| Compound | Symmetry | Case | Method | Remark | Result |
|---|---|---|---|---|---|
| amorphous SiO2 with 4.1 OH per nm² | - | band of the Si-O stretch of OH bonded to Hf and Si (one mode per cell) at the reacting site after the step O-H* + O-Hf(OH)3* → (O)2Hf(OH)2* + H2O (earlier: HfCl4 binds at O-H and loses Cl as HCl, then H2O replaces the grafted group's Cl with OH, releasing HCl (three times)), 1.5 nm² cell | r2SCAN+rVV10 | not checked against measurements; one small patch, and a learned potential made the glass; the product may have lower forms | surface-normal component of the infrared intensity per cell 6.6 km/mol |
| clean m-HfO2(001) | - | surface O atom (bonded to 2 Hf, and to C of the adsorbate; level with the adsorbate-free surface's top heavy atom) beside intact adsorbed HCOOH, at a coverage of 0.95/nm² | r2SCAN on r2SCAN+rVV10 geometries | the surface is metastable, as it has a lower form; at best metastable, as a reacted form is lower; a bond of the surface opens | ground-state q_Bader(O) -1.27 e; final-state Bader charge of O, including the core-hole charge -0.74 e |
| periclase (MgO) | - | Pd-for-Mg substitution, total magnetic moment 0 μB for q = +2 and 1 μB for q = +1 | HISS | such values missed their lab check | classical (Franck-Condon) emission energy for radiative electron capture at charge +2 4.02 eV; vertical excitation energy from the defect level to the CBM, initial charge state +1 7.25 eV; vertical emission energy for radiative hole capture at charge state +1 0.56 eV; vertical photoionization energy for hole emission from charge state +2 3.79 eV |
| GeSe2 in the amorphous state | - | one CO molecule, single-cell bottleneck, center-to-nearest-atom distance 2.44 Å in the pristine glass, closest approach 2.56 Å between C and Se | r2SCAN+rVV10 | a learned potential made the glass; a lower path may be missing | hop length d over the migration barrier 3.9 angstrom; net displacement of the most displaced host atom in the barrier-crossing event 1.1 angstrom; single-hop migration barrier from the shallower site (coarser settings) 0.06 eV; saddle-point energy of that single hop relative to its lower-energy endpoint (lower-precision settings) 0.66 eV |
| OH-terminated β-Ga2O3(010) with 5.8 terminal OH/nm² plus 5.8 bridging OH/nm² | - | reaction O-InMe(dmp)* + H2O → O-In(OH)(dmp)* + CH4 (co-reactant's ligand exchange; following O-H* + InMe2(dmp) → O-InMe(dmp)* + CH4; the grafted In is bonded to two OH of the surface; dmp = 3-dimethylaminopropyl), 1.37 nm² surface cell | transition-state theory on r2SCAN+rVV10 | this method missed its lab check on barriers; a higher saddle may lie on the way; the barrier may be largely the molecule's release from another site | log₁₀ of the rate of crossing the barrier from the gas, per free site, in s⁻¹, at p = 1 Torr and T = 200 °C -3.3; log₁₀ of the rate of crossing the barrier from the gas, per free site, in s⁻¹, at p = 1 Torr and T = 300 °C -2.5; log₁₀ of the rate of crossing the barrier from the gas, per free site, in s⁻¹, at p = 1 Torr and T = 400 °C -2.0; log10 of the surface reaction rate constant in s⁻¹, starting from the adsorbed state, at 100 °C -4.5; log10 of the surface reaction rate constant in s⁻¹, starting from the adsorbed state, at 200 °C -1.0; log10 of the surface reaction rate constant in s⁻¹, starting from the adsorbed state, at 300 °C 1.2 |
| amorphous InGaZnO_x (In/Ga/Zn molar ratio 3/1/2) | - | O atom (bonded to 1 In, 1 Ga and 2 Zn; 3.93 Å from the defect) at interstitial H (charge -1; as a hydroxyl; nearest metals Ga at 2.4 Å, Ga at 2.5 Å, In at 2.6 Å, In at 2.7 Å and Zn at 3.2 Å) | DFT (r2SCAN) | such values missed their lab check; a learned potential made the glass; it may ionize in a larger cell; metals trap two of the electrons, and in HSE06 such forms are almost never as stable as charge +1 | ¹⁷O quadrupolar coupling constant C_Q -4.50 MHz; asymmetry η_Q of the quadrupole coupling tensor 0.33 |
| MoF5 adsorbed on (112)-oriented, Si-terminated tetragonal MoSi2 after prior adsorption of 5.6 I atoms/nm² | - | surface cell area 1.24 nm² | r2SCAN+rVV10//rev-vdW-DF2 | the same calculation in rev-vdW-DF2 missed its lab check on clean surfaces; the surface itself rearranges; the layer rearranges into a higher form than its reference, and a lower one may exist; the search may have missed a lower arrangement of the layer; it binds differently on the clean surface | coverage-induced change in adsorption energy from the clean surface (positive if weaker) 2.00 eV |
| monoclinic ZrO2 | P21/c | F on O's site next to N on O's site, charge +1, spin 1/2, on the O site with 3 Zr at a mean 2.09 Å and the O site with 3 Zr at a mean 2.09 Å, about C1 symmetry, nucleus: Zr with 5 O at 2.05 to 2.22 Å, 1 N at 2.13 Å and 1 F at 2.35 Å, 2.13 Å from the atom with the most spin | hybrid DFT (HSE06) | this charge is never the stable one; the isotropic part is numerically unsure by about 3 MHz; the isotropic part lacks core polarization | a_iso(⁹¹Zr) 14.7 MHz |
| AuAl2 | Fm-3m | Zr on Au's site, rich limits set by the pure elements or spontaneous vacancies, ignoring other compounds | RPBE on r2SCAN geometries | not checked against measurements | defect formation energy of dissolved Zr, Au-rich chemical potentials, bulk Zr reference 3.22 eV; defect formation energy of dissolved Zr, Al-rich chemical potentials, bulk Zr reference 1.96 eV |
| 4H-SiC | - | B-Al pair (B(C)–Al(Si)), 4H polytype, charge +1, spin 1/2, on the hexagonal site of Si and the quasi-cubic site of C, about Cs symmetry, nucleus: Al with 3 C at 1.93 Å and 1 B at 2.38 Å, part of the defect, 2.38 Å from the atom with the most spin | hybrid DFT (HSE06) | this charge is never the stable one; probably depends on the cell's size | quadrupole coupling constant C_Q(²⁷Al) 27.9 MHz; asymmetry of the EFG tensor 0.02; spin density integrated over the atom's Voronoi cell 0.000 electrons; PAW-sphere s spin population of the atom -0.001 electrons; p-projected spin magnetization within the atom's PAW sphere 0.001 electrons; d-projected spin magnetization within the atom's PAW sphere 0.003 electrons |
| product complex of the gas-phase protolysis Ni(CH2CHCH2)Cp + PH3 → Ni(PH2)Cp + CH3CHCH2 | - | S = 0 | ωB97X-D3(BJ) | - | nickel–carbon distance for the bond that the reaction cleaves 2.00 angstrom; Mayer bond order of the Ni–C bond broken in the reaction 1.27; hydrogen–phosphorus distance for the bond that the reaction cleaves 4.97 angstrom; Mayer bond order of the H–P bond broken in the reaction 0.00; distance between the Ni and P atoms that become bonded in the reaction 2.20 angstrom; bond order (Mayer) of the Ni–P bond formed on going from reactants to products 0.96 |
| gaseous Sn(OMe) | - | name: methoxotin | binary-encounter-Bethe (BEB) theory on G0W0 levels//ωB97X-D3(BJ) | not checked against measurements | total electron-impact ionization cross section at 50 eV 9.44 Å²; total electron-impact ionization cross section at 70 eV 9.60 Å²; total electron-impact ionization cross section at 100 eV 9.09 Å²; total electron-impact ionization cross section at 200 eV 6.98 Å²; total electron-impact ionization cross section at 500 eV 4.01 Å²; total electron-impact ionization cross section at 1000 eV 2.41 Å² |